Calculated properties

Calculations on InAlN₂ [P3m1] (+2% biaxial strain in the (0001) plane, other dimensions held) with DFT-PBE (remark: without LO-TO splitting) yield an ω_max(Γ) of 662 cm⁻¹.